First-principles data

Q: What does PBEsol give for Na2GaBO4 in I-4?
A: The static dielectric constant ε_0 is 9.1.

Q: What does r2SCAN give for VMoPt4Si6 in Pm?
A: The lattice constant a is 5.466 Å, the length of lattice vector b is 3.481 Å and the unit cell dimension c is 9.142 Å.

Q: What does LDA give for the (100) surface of MgY2Ga2 in P4/mbm (14.6 Å film)?
A: The D(E) averaged from about 0.2 eV below to about 0.2 eV above E_F is 0.862 states/eV per atom.

Task: estimate the HSE06 result for the O_i^{0} defect in Mo4N8RuTi3 in Cm (supercell of 32 atoms).
Answer: D(E) averaged from about 0.4 eV below to about 0.4 eV above E_F 0.227 states/eV per atom

Q: What does HLE17 give for a (110)-oriented surface of pyrite palladium dinitride (3.4 Å thick layer)?
A: The CBM depth below vacuum is 5.51 eV.

Q: What does r2SCAN+SOC give for ThSi2 in P6/mmm?
A: The formation energy is -0.63 eV per atom.
In the lab, it shows a formation enthalpy of -174.1 kJ/mol (hexagonal, 298 K).

Q: What does HSE12s give for a (010)-oriented surface of As3GaIn3N in Cm (8.1 Å thick layer)?
A: The theoretical band gap E_g is 1.37 eV.

Task: estimate the r2SCAN result for AlNb2Sb3 in P-4m2.
Answer: D(E) averaged from about 0.4 eV below to about 0.4 eV above E_F 0.249 states/eV per atom